First-principles data

DFT (r2SCAN) run on Ir2NiTa (I-4m2, no. 119) finished: density = 18.36 g/cm³, mean NN distance = 2.676 angstrom, lattice parameter a = 3.784 angstrom, c-axis length = 7.881 angstrom, average distance from the Ni site to its 12 nearest neighbors = 2.713 angstrom
GAM run on AlAs3In4Sb2 (Cm, no. 8) (remark: doubtful: it includes the strain energy of another functional's geometry) finished: ΔHf = 0.03 eV atom⁻¹